Relaxed structures from a DFT study of In on Ag's site at the 1/2⟨110⟩ edge dislocation in Ag (Fm-3m)

They can include metastable forms and reference structures, such as a clean host or a free molecule. Learned potentials proposed many of the starting structures, and made any amorphous part.

The defect in the dipole's cell (Ag743In), relaxed in PBEsol with the first 504 atoms held:
744
Lattice="44.7243 0 0 0.0742 28.0606 2.4825 0 0 9.93" pbc="T T T"
Ag 2.851 1.278 0.74
Ag 17.828 1.309 0.727
Ag 5.831 1.37 0.713
Ag 8.823 1.406 0.7
Ag 11.834 1.407 0.698
Ag 14.84 1.382 0.706
Ag 21.371 8.113 0.733
Ag 35.686 0.871 0.828
Ag 38.652 0.923 0.821
Ag 41.619 1.02 0.801
Ag 44.594 1.149 0.772
Ag 20.813 1.187 0.76
Ag 2.205 8.219 0.763
Ag 18.615 8.267 0.823
Ag 4.942 8.344 0.886
Ag 15.89 8.344 0.969
Ag 7.666 8.354 1.034
Ag 10.408 8.318 1.119
Ag 13.159 8.323 1.093
Ag 7.291 3.689 1.427
Ag 10.323 3.689 1.405
Ag 13.361 3.683 1.412
Ag 16.388 3.652 1.448
Ag 22.384 3.413 1.539
Ag 1.283 3.509 1.516
Ag 19.396 3.549 1.497
Ag 4.277 3.631 1.471
Ag 34.165 10.188 1.512
Ag 36.99 10.206 1.524
Ag 39.812 10.262 1.542
Ag 28.304 3.215 1.581
Ag 31.247 3.175 1.585
Ag 34.188 3.17 1.587
Ag 37.128 3.201 1.586
Ag 25.353 3.294 1.567
Ag 40.073 3.27 1.574
Ag 43.03 3.377 1.551
Ag 42.62 10.367 1.566
Ag 0.684 10.513 1.605
Ag 20.121 10.562 1.635
Ag 39.712 17.345 1.584
Ag 3.462 10.659 1.667
Ag 6.243 10.733 1.748
Ag 17.342 10.686 1.708
Ag 42.49 17.479 1.653
Ag 0.55 17.631 1.697
Ag 3.353 17.748 1.724
Ag 6.171 17.817 1.743
Ag 14.646 17.824 1.748
Ag 9.02 10.729 1.817
Ag 11.79 10.718 1.832
Ag 14.562 10.723 1.789
Ag 8.997 17.844 1.758
Ag 11.822 17.844 1.761
Ag 8.808 5.973 2.09
Ag 11.844 5.965 2.076
Ag 14.892 5.957 2.115
Ag 17.975 5.896 2.209
Ag 5.738 5.956 2.161
Ag 41.464 5.625 2.344
Ag 23.972 5.651 2.331
Ag 44.409 5.737 2.311
Ag 21.005 5.773 2.288
Ag 2.676 5.865 2.253
Ag 29.819 5.511 2.363
Ag 32.726 5.492 2.366
Ag 35.631 5.503 2.367
Ag 38.542 5.545 2.361
Ag 26.904 5.562 2.354
Ag 38.371 12.588 2.378
Ag 41.173 12.672 2.41
Ag 43.964 12.809 2.443
Ag 7.437 27.154 2.445
Ag 10.408 27.176 2.444
Ag 13.383 27.163 2.445
Ag 2.026 12.96 2.481
Ag 4.818 13.067 2.527
Ag 40.976 19.775 2.482
Ag 40.269 26.726 2.541
Ag 43.249 26.849 2.509
Ag 1.503 26.981 2.479
Ag 4.472 27.089 2.455
Ag 16.354 27.112 2.452
Ag 7.614 13.105 2.576
Ag 10.404 13.104 2.605
Ag 13.193 13.098 2.594
Ag 15.985 13.076 2.55
Ag 43.745 19.926 2.555
Ag 1.839 20.052 2.575
Ag 4.688 20.14 2.578
Ag 7.549 20.188 2.581
Ag 10.413 20.203 2.584
Ag 13.275 20.193 2.583
Ag 37.287 26.649 2.564
Ag 1.36 1.215 3.238
Ag 4.34 1.331 3.207
Ag 19.32 1.252 3.226
Ag 7.325 1.394 3.187
Ag 10.328 1.41 3.181
Ag 13.339 1.399 3.183
Ag 16.335 1.353 3.197
Ag 31.307 7.837 3.17
Ag 34.17 7.833 3.171
Ag 25.595 7.933 3.179
Ag 28.447 7.867 3.174
Ag 37.033 7.854 3.174
Ag 39.893 7.911 3.177
Ag 22.768 8.042 3.195
Ag 42.737 8.008 3.181
Ag 0.821 8.142 3.21
Ag 39.749 14.986 3.238
Ag 34.2 0.86 3.31
Ag 37.169 0.891 3.308
Ag 40.134 0.966 3.295
Ag 43.105 1.082 3.269
Ag 19.987 8.192 3.252
Ag 3.578 8.291 3.299
Ag 42.539 15.107 3.282
Ag 0.601 15.26 3.319
Ag 17.251 8.322 3.375
Ag 6.304 8.363 3.445
Ag 3.395 15.386 3.351
Ag 6.198 15.457 3.383
Ag 9.004 15.478 3.409
Ag 11.808 15.476 3.415
Ag 14.612 15.46 3.395
Ag 0.195 22.325 3.434
Ag 3.134 22.431 3.405
Ag 6.052 22.502 3.391
Ag 8.961 22.537 3.387
Ag 11.866 22.54 3.388
Ag 14.774 22.515 3.392
Ag 14.527 8.338 3.522
Ag 41.941 22.197 3.485
Ag 9.034 8.334 3.572
Ag 11.785 8.315 3.603
Ag 38.895 22.092 3.571
Ag 5.781 3.67 3.93
Ag 8.806 3.692 3.894
Ag 11.843 3.686 3.887
Ag 14.876 3.675 3.91
Ag 23.871 3.349 4.037
Ag 41.549 3.32 4.047
Ag 44.516 3.442 4.017
Ag 20.892 3.481 4.002
Ag 2.778 3.575 3.977
Ag 17.894 3.609 3.955
Ag 35.578 10.193 3.999
Ag 38.402 10.228 4.015
Ag 41.218 10.309 4.035
Ag 26.83 3.249 4.058
Ag 29.776 3.19 4.066
Ag 32.718 3.168 4.068
Ag 35.658 3.181 4.069
Ag 38.599 3.23 4.064
Ag 44.016 10.436 4.065
Ag 2.073 10.59 4.115
Ag 41.101 17.405 4.104
Ag 18.733 10.634 4.151
Ag 4.852 10.708 4.189
Ag 15.952 10.715 4.233
Ag 43.88 17.557 4.16
Ag 1.949 17.695 4.195
Ag 4.76 17.789 4.216
Ag 7.584 17.835 4.234
Ag 10.41 17.846 4.244
Ag 13.234 17.837 4.239
Ag 43.327 24.556 4.23
Ag 1.575 24.684 4.197
Ag 4.529 24.784 4.176
Ag 7.472 24.844 4.168
Ag 16.298 24.805 4.175
Ag 10.412 24.866 4.168
Ag 13.353 24.854 4.169
Ag 7.633 10.738 4.27
Ag 10.406 10.721 4.314
Ag 13.175 10.72 4.3
Ag 40.337 24.427 4.273
Ag 16.433 5.937 4.64
Ag 7.278 5.972 4.6
Ag 10.327 5.968 4.559
Ag 13.363 5.963 4.571
Ag 19.499 5.839 4.736
Ag 4.199 5.92 4.693
Ag 28.363 5.532 4.842
Ag 31.273 5.498 4.847
Ag 34.178 5.494 4.849
Ag 37.086 5.52 4.848
Ag 25.441 5.602 4.827
Ag 40.001 5.581 4.837
Ag 22.495 5.708 4.795
Ag 42.932 5.678 4.812
Ag 1.173 5.801 4.769
Ag 36.968 12.568 4.845
Ag 39.773 12.623 4.877
Ag 42.57 12.736 4.909
Ag 0.633 12.886 4.944
Ag 39.609 19.711 4.902
Ag 2.988 27.04 4.948
Ag 5.954 27.127 4.931
Ag 14.869 27.143 4.93
Ag 17.839 27.069 4.942
Ag 8.922 27.17 4.926
Ag 11.896 27.174 4.927
Ag 3.421 13.022 4.986
Ag 17.383 13.045 5.007
Ag 6.216 13.094 5.035
Ag 42.354 19.851 5.01
Ag 38.779 26.68 5.037
Ag 41.759 26.784 5.008
Ag 44.739 26.916 4.976
Ag 9.01 13.107 5.078
Ag 11.798 13.101 5.087
Ag 14.588 13.092 5.058
Ag 0.425 19.994 5.052
Ag 3.261 20.101 5.06
Ag 6.118 20.168 5.062
Ag 8.981 20.199 5.065
Ag 11.844 20.201 5.067
Ag 14.705 20.178 5.064
Ag 44.594 1.149 5.736
Ag 20.813 1.187 5.725
Ag 2.851 1.278 5.705
Ag 17.828 1.309 5.692
Ag 5.831 1.37 5.678
Ag 8.823 1.406 5.665
Ag 11.834 1.407 5.663
Ag 14.84 1.382 5.671
Ag 29.877 7.848 5.654
Ag 32.739 7.832 5.652
Ag 35.602 7.84 5.655
Ag 27.019 7.895 5.659
Ag 38.464 7.878 5.658
Ag 24.177 7.982 5.667
Ag 41.318 7.954 5.66
Ag 21.371 8.113 5.698
Ag 44.147 8.07 5.673
Ag 2.206 8.219 5.728
Ag 38.352 14.95 5.695
Ag 41.145 15.039 5.744
Ag 35.686 0.87 5.793
Ag 38.651 0.923 5.786
Ag 41.619 1.02 5.766
Ag 18.615 8.267 5.788
Ag 43.932 15.184 5.784
Ag 1.997 15.329 5.818
Ag 4.796 15.429 5.849
Ag 4.942 8.344 5.851
Ag 15.89 8.344 5.934
Ag 16.013 15.44 5.86
Ag 7.601 15.472 5.88
Ag 10.407 15.479 5.898
Ag 13.21 15.471 5.89
Ag 43.437 22.262 5.939
Ag 1.668 22.382 5.9
Ag 4.594 22.471 5.879
Ag 7.507 22.523 5.871
Ag 10.414 22.542 5.87
Ag 13.32 22.531 5.872
Ag 7.666 8.354 5.999
Ag 40.428 22.137 6.005
Ag 10.408 8.318 6.084
Ag 13.159 8.323 6.058
Ag 4.277 3.631 6.436
Ag 7.291 3.689 6.392
Ag 10.324 3.689 6.37
Ag 13.361 3.683 6.378
Ag 16.388 3.652 6.413
Ag 28.304 3.215 6.546
Ag 25.353 3.294 6.532
Ag 40.073 3.27 6.54
Ag 22.384 3.413 6.504
Ag 43.03 3.377 6.516
Ag 1.283 3.509 6.481
Ag 19.396 3.549 6.462
Ag 34.165 10.188 6.477
Ag 36.99 10.206 6.489
Ag 39.812 10.262 6.507
Ag 42.62 10.367 6.531
Ag 39.712 17.345 6.549
Ag 31.247 3.175 6.55
Ag 34.188 3.17 6.552
Ag 37.128 3.201 6.55
Ag 0.684 10.512 6.57
Ag 20.121 10.562 6.6
Ag 3.462 10.659 6.632
Ag 42.49 17.479 6.618
Ag 8.942 24.859 6.65
Ag 6.243 10.733 6.713
Ag 17.343 10.687 6.673
Ag 0.55 17.631 6.662
Ag 3.353 17.748 6.689
Ag 6.171 17.817 6.708
Ag 8.997 17.844 6.723
Ag 11.822 17.844 6.725
Ag 14.646 17.824 6.713
Ag 41.834 24.489 6.733
Ag 0.092 24.622 6.695
Ag 3.054 24.738 6.667
Ag 6.001 24.819 6.653
Ag 14.825 24.834 6.654
Ag 11.883 24.864 6.651
Ag 9.02 10.73 6.781
Ag 11.79 10.718 6.797
Ag 14.563 10.723 6.754
Ag 38.835 24.379 6.779
Ag 11.843 5.965 7.041
Ag 5.738 5.956 7.126
Ag 8.807 5.973 7.055
Ag 14.893 5.957 7.08
Ag 2.676 5.865 7.218
Ag 17.974 5.896 7.174
Ag 29.819 5.511 7.328
Ag 32.726 5.492 7.331
Ag 35.631 5.503 7.332
Ag 38.542 5.546 7.326
Ag 26.904 5.562 7.319
Ag 41.464 5.625 7.309
Ag 23.972 5.651 7.296
Ag 44.409 5.737 7.276
Ag 21.005 5.773 7.252
Ag 38.371 12.589 7.343
Ag 41.173 12.673 7.375
Ag 43.964 12.809 7.408
Ag 2.026 12.96 7.446
Ag 40.976 19.775 7.447
Ag 1.503 26.981 7.444
Ag 4.472 27.089 7.42
Ag 16.354 27.112 7.416
Ag 7.437 27.154 7.41
Ag 10.408 27.176 7.409
Ag 13.383 27.163 7.411
Ag 4.818 13.067 7.492
Ag 7.614 13.105 7.541
Ag 15.985 13.076 7.515
Ag 43.745 19.926 7.52
Ag 1.839 20.052 7.54
Ag 4.688 20.14 7.543
Ag 7.549 20.188 7.546
Ag 10.413 20.203 7.549
Ag 13.275 20.193 7.548
Ag 37.287 26.649 7.529
Ag 40.269 26.726 7.506
Ag 43.249 26.849 7.474
Ag 10.404 13.104 7.57
Ag 13.192 13.098 7.559
Ag 10.327 1.41 8.146
Ag 13.339 1.398 8.148
Ag 31.307 7.837 8.135
Ag 34.17 7.833 8.136
Ag 25.595 7.933 8.144
Ag 28.447 7.867 8.139
Ag 37.033 7.854 8.139
Ag 39.893 7.911 8.141
Ag 42.737 8.008 8.146
Ag 43.105 1.082 8.234
Ag 1.36 1.215 8.203
Ag 4.34 1.331 8.172
Ag 19.32 1.252 8.191
Ag 7.325 1.394 8.152
Ag 16.335 1.353 8.162
Ag 22.768 8.043 8.16
Ag 0.821 8.142 8.175
Ag 19.987 8.192 8.217
Ag 39.749 14.986 8.203
Ag 42.539 15.107 8.247
Ag 34.2 0.86 8.275
Ag 37.169 0.891 8.273
Ag 40.134 0.966 8.26
Ag 3.578 8.291 8.264
Ag 17.251 8.322 8.34
Ag 0.601 15.26 8.284
Ag 3.395 15.386 8.316
Ag 6.198 15.457 8.348
Ag 6.304 8.363 8.41
Ag 9.004 15.478 8.374
Ag 11.808 15.476 8.38
Ag 14.612 15.46 8.36
Ag 41.941 22.198 8.45
Ag 0.196 22.325 8.399
Ag 3.134 22.43 8.37
Ag 6.052 22.502 8.356
Ag 8.961 22.537 8.352
Ag 11.866 22.54 8.353
Ag 14.774 22.515 8.357
Ag 9.034 8.333 8.537
Ag 14.527 8.338 8.487
Ag 38.895 22.092 8.536
Ag 11.785 8.315 8.568
Ag 2.778 3.575 8.942
Ag 17.894 3.609 8.92
Ag 5.782 3.67 8.895
Ag 8.805 3.692 8.86
Ag 11.843 3.686 8.852
Ag 14.877 3.675 8.874
Ag 26.83 3.249 9.023
Ag 29.776 3.19 9.031
Ag 32.718 3.168 9.033
Ag 35.658 3.181 9.034
Ag 38.599 3.23 9.029
Ag 23.871 3.349 9.002
Ag 41.55 3.319 9.012
Ag 44.516 3.442 8.982
Ag 20.893 3.481 8.967
Ag 35.578 10.193 8.964
Ag 38.402 10.228 8.98
Ag 41.218 10.309 9
Ag 44.016 10.436 9.03
Ag 2.073 10.59 9.08
Ag 18.732 10.634 9.116
Ag 41.101 17.405 9.068
Ag 43.88 17.557 9.124
Ag 4.529 24.783 9.141
Ag 7.472 24.844 9.133
Ag 16.298 24.805 9.14
Ag 10.413 24.866 9.133
Ag 13.353 24.854 9.134
Ag 4.852 10.708 9.154
Ag 7.633 10.737 9.235
Ag 15.952 10.715 9.198
Ag 1.949 17.695 9.159
Ag 4.761 17.789 9.18
Ag 7.584 17.835 9.198
Ag 10.41 17.847 9.208
Ag 13.234 17.837 9.203
Ag 40.337 24.427 9.238
Ag 43.327 24.556 9.195
Ag 1.575 24.684 9.162
Ag 10.405 10.721 9.279
Ag 13.175 10.721 9.265
Ag 10.328 5.968 9.524
Ag 13.363 5.963 9.535
Ag 16.434 5.937 9.606
Ag 7.278 5.973 9.566
Ag 1.173 5.801 9.734
Ag 19.5 5.839 9.701
Ag 4.199 5.92 9.658
Ag 28.363 5.532 9.807
Ag 31.273 5.498 9.812
Ag 34.178 5.494 9.814
Ag 37.086 5.52 9.813
Ag 25.441 5.602 9.792
Ag 40.001 5.581 9.802
Ag 22.495 5.708 9.76
Ag 42.932 5.678 9.777
Ag 36.968 12.568 9.81
Ag 39.773 12.623 9.842
Ag 42.57 12.736 9.874
Ag 0.633 12.886 9.909
Ag 39.609 19.711 9.866
Ag 44.739 26.916 9.94
Ag 2.988 27.04 9.912
Ag 5.954 27.127 9.895
Ag 14.869 27.143 9.894
Ag 17.839 27.069 9.906
Ag 8.921 27.17 9.89
Ag 11.896 27.174 9.892
Ag 3.421 13.022 9.951
Ag 17.383 13.045 9.972
Ag 6.216 13.094 10
Ag 9.01 13.106 10.043
Ag 14.588 13.092 10.023
Ag 42.354 19.851 9.974
Ag 0.425 19.994 10.016
Ag 3.261 20.101 10.024
Ag 6.118 20.168 10.026
Ag 8.981 20.199 10.029
Ag 11.844 20.201 10.031
Ag 14.705 20.178 10.028
Ag 38.779 26.68 10.001
Ag 41.759 26.784 9.972
Ag 11.798 13.101 10.052
Ag 29.877 7.848 10.619
Ag 32.739 7.832 10.617
Ag 35.602 7.84 10.62
Ag 27.019 7.895 10.624
Ag 38.464 7.878 10.623
Ag 24.177 7.982 10.632
Ag 41.318 7.954 10.625
Ag 44.147 8.07 10.638
Ag 38.352 14.95 10.66
Ag 41.145 15.039 10.708
Ag 43.932 15.184 10.748
Ag 1.997 15.329 10.782
Ag 4.796 15.429 10.813
Ag 16.014 15.439 10.824
Ag 7.601 15.472 10.844
Ag 4.595 22.471 10.843
Ag 7.507 22.523 10.835
Ag 10.414 22.542 10.834
Ag 13.32 22.531 10.836
Ag 10.406 15.479 10.862
Ag 13.21 15.471 10.854
Ag 43.437 22.262 10.903
Ag 1.668 22.382 10.864
Ag 40.428 22.137 10.969
Ag 3.054 24.739 11.631
Ag 6.002 24.819 11.617
Ag 14.825 24.834 11.618
Ag 8.943 24.859 11.614
Ag 11.883 24.864 11.615
Ag 38.835 24.379 11.743
Ag 41.834 24.489 11.697
Ag 0.092 24.622 11.659
Ag 26.769 0.947 0.815
Ag 29.74 0.884 0.824
Ag 32.714 0.861 0.827
Ag 23.794 1.054 0.793
Ag 28.518 10.218 1.529
Ag 31.34 10.192 1.513
Ag 25.702 10.285 1.553
Ag 22.903 10.405 1.585
Ag 25.822 17.356 1.585
Ag 23.044 17.507 1.649
Ag 20.262 17.662 1.692
Ag 17.461 17.768 1.722
Ag 32.781 19.718 2.149
Ag 30.042 19.701 2.196
Ag 35.525 19.689 2.207
Ag 32.761 12.555 2.338
Ag 35.565 12.557 2.349
In 27.289 19.726 2.333
Ag 38.249 19.674 2.345
Ag 27.155 12.602 2.387
Ag 29.958 12.565 2.354
Ag 24.356 12.701 2.422
Ag 21.567 12.851 2.456
Ag 18.779 12.995 2.499
Ag 24.536 19.802 2.471
Ag 21.782 19.959 2.548
Ag 25.291 26.759 2.533
Ag 22.307 26.885 2.501
Ag 19.326 27.015 2.471
Ag 18.973 20.08 2.571
Ag 16.131 20.156 2.579
Ag 31.283 26.636 2.572
Ag 34.293 26.627 2.574
Ag 28.28 26.673 2.558
Ag 28.582 14.94 3.195
Ag 31.373 14.932 3.154
Ag 34.161 14.928 3.151
Ag 36.954 14.931 3.187
Ag 25.786 15.004 3.245
Ag 28.254 0.908 3.304
Ag 31.226 0.867 3.308
Ag 25.283 0.994 3.288
Ag 22.304 1.119 3.26
Ag 22.997 15.141 3.286
Ag 20.21 15.296 3.321
Ag 17.414 15.406 3.358
Ag 20.629 22.359 3.434
Ag 17.691 22.456 3.405
Ag 23.607 22.235 3.487
Ag 26.657 22.152 3.589
Ag 29.759 22.078 3.661
Ag 32.785 22.067 3.678
Ag 35.822 22.059 3.653
Ag 32.773 17.315 3.92
Ag 35.544 17.299 3.948
Ag 27.108 10.245 4.024
Ag 29.928 10.202 4.003
Ag 32.752 10.189 3.993
Ag 27.219 17.312 4.042
Ag 30.004 17.306 3.957
Ag 38.322 17.308 4.024
Ag 24.3 10.339 4.051
Ag 21.511 10.482 4.09
Ag 24.435 17.431 4.108
Ag 21.658 17.593 4.155
Ag 18.864 17.722 4.19
Ag 16.055 17.801 4.218
Ag 22.223 24.593 4.226
Ag 19.252 24.717 4.193
Ag 34.304 24.343 4.348
Ag 28.243 24.378 4.315
Ag 31.274 24.355 4.347
Ag 37.33 24.351 4.319
Ag 25.213 24.468 4.27
Ag 31.403 19.715 4.646
Ag 34.153 19.708 4.648
Ag 31.359 12.56 4.825
Ag 34.163 12.554 4.823
Ag 28.664 19.684 4.765
Ag 36.888 19.672 4.753
Ag 25.755 12.647 4.887
Ag 28.556 12.581 4.852
Ag 22.962 12.774 4.921
Ag 25.919 19.744 4.904
Ag 20.174 12.929 4.959
Ag 23.175 19.885 5.001
Ag 20.386 20.026 5.047
Ag 29.78 26.647 5.049
Ag 26.785 26.706 5.029
Ag 23.796 26.82 5.002
Ag 20.814 26.954 4.968
Ag 17.556 20.124 5.058
Ag 32.789 26.628 5.057
Ag 35.793 26.632 5.053
Ag 32.767 14.931 5.629
Ag 35.557 14.926 5.648
Ag 29.977 14.937 5.654
Ag 27.184 14.966 5.708
Ag 26.769 0.945 5.78
Ag 29.739 0.882 5.789
Ag 32.714 0.86 5.792
Ag 23.796 1.052 5.757
Ag 24.392 15.069 5.751
Ag 21.605 15.222 5.785
Ag 18.813 15.358 5.821
Ag 22.111 22.299 5.94
Ag 19.157 22.413 5.9
Ag 16.231 22.49 5.879
Ag 25.122 22.175 6.01
Ag 28.217 22.092 6.108
Ag 37.356 22.066 6.1
Ag 31.271 22.07 6.156
Ag 34.299 22.063 6.153
Ag 31.388 17.315 6.414
Ag 34.157 17.309 6.409
Ag 28.517 10.22 6.495
Ag 31.34 10.193 6.478
Ag 25.702 10.287 6.519
Ag 28.612 17.311 6.479
Ag 36.932 17.295 6.465
Ag 22.903 10.406 6.55
Ag 25.828 17.372 6.555
Ag 23.048 17.513 6.615
Ag 20.263 17.663 6.656
Ag 17.462 17.768 6.688
Ag 23.718 24.524 6.731
Ag 20.735 24.658 6.691
Ag 17.773 24.766 6.665
Ag 32.786 24.348 6.834
Ag 35.818 24.341 6.819
Ag 26.727 24.405 6.769
Ag 29.755 24.36 6.815
Ag 32.776 19.718 7.115
Ag 30.028 19.704 7.17
Ag 35.523 19.689 7.171
Ag 29.958 12.568 7.319
Ag 32.761 12.555 7.303
Ag 35.566 12.557 7.314
Ag 27.292 19.7 7.298
Ag 38.248 19.675 7.31
Ag 27.155 12.608 7.353
Ag 24.357 12.704 7.387
Ag 21.567 12.851 7.421
Ag 24.555 19.804 7.431
Ag 19.325 27.016 7.437
Ag 18.779 12.995 7.464
Ag 21.789 19.959 7.511
Ag 18.976 20.08 7.536
Ag 16.132 20.156 7.544
Ag 31.281 26.634 7.536
Ag 34.292 26.625 7.539
Ag 28.279 26.668 7.522
Ag 25.293 26.754 7.498
Ag 22.306 26.885 7.468
Ag 31.375 14.933 8.119
Ag 34.163 14.927 8.116
Ag 22.305 1.117 8.224
Ag 28.583 14.947 8.162
Ag 36.954 14.932 8.152
Ag 25.786 15.01 8.212
Ag 22.996 15.141 8.249
Ag 28.254 0.909 8.268
Ag 31.226 0.867 8.273
Ag 25.283 0.995 8.252
Ag 20.208 15.294 8.285
Ag 17.413 15.406 8.323
Ag 20.631 22.358 8.4
Ag 17.692 22.456 8.37
Ag 26.668 22.121 8.534
Ag 23.613 22.229 8.451
Ag 29.756 22.081 8.616
Ag 32.788 22.069 8.641
Ag 35.823 22.059 8.617
Ag 30.004 17.311 8.92
Ag 32.776 17.314 8.885
Ag 35.544 17.299 8.913
Ag 27.108 10.247 8.988
Ag 29.928 10.203 8.967
Ag 32.752 10.188 8.958
Ag 24.3 10.339 9.015
Ag 27.221 17.327 8.994
Ag 38.323 17.308 8.989
Ag 21.51 10.481 9.054
Ag 24.434 17.429 9.066
Ag 21.655 17.589 9.119
Ag 18.863 17.721 9.155
Ag 16.054 17.801 9.183
Ag 25.224 24.457 9.231
Ag 22.227 24.589 9.191
Ag 19.252 24.716 9.159
Ag 34.304 24.344 9.313
Ag 28.237 24.377 9.274
Ag 31.27 24.354 9.311
Ag 37.33 24.351 9.284
Ag 31.402 19.716 9.608
Ag 34.153 19.709 9.611
Ag 28.661 19.7 9.693
Ag 36.887 19.671 9.718
Ag 28.556 12.58 9.817
Ag 31.361 12.558 9.789
Ag 34.164 12.553 9.787
Ag 25.914 19.735 9.835
Ag 25.754 12.646 9.852
Ag 22.96 12.771 9.885
Ag 20.173 12.928 9.924
Ag 20.816 26.952 9.933
Ag 23.173 19.878 9.962
Ag 20.386 20.024 10.01
Ag 17.556 20.123 10.023
Ag 29.777 26.647 10.013
Ag 32.787 26.627 10.021
Ag 35.793 26.632 10.018
Ag 26.785 26.706 9.995
Ag 23.801 26.816 9.964
Ag 29.982 14.931 10.617
Ag 32.77 14.929 10.594
Ag 35.558 14.926 10.613
Ag 27.184 14.964 10.669
Ag 24.388 15.063 10.713
Ag 21.602 15.219 10.75
Ag 18.812 15.358 10.786
Ag 16.232 22.49 10.844
Ag 22.116 22.294 10.903
Ag 19.158 22.411 10.865
Ag 25.12 22.175 10.966
Ag 28.234 22.118 11.057
Ag 31.278 22.074 11.119
Ag 34.302 22.063 11.119
Ag 37.356 22.065 11.065
Ag 28.62 17.294 11.434
Ag 31.394 17.31 11.375
Ag 34.16 17.307 11.375
Ag 36.933 17.295 11.43
Ag 17.774 24.766 11.629
Ag 26.725 24.413 11.739
Ag 23.722 24.523 11.693
Ag 20.738 24.656 11.655
Ag 32.79 24.35 11.799
Ag 35.819 24.342 11.784
Ag 29.759 24.365 11.784
